MnGa4 (Pnnm), (110) facet by DFT-r2SCAN → surface energy 0.70 J/m2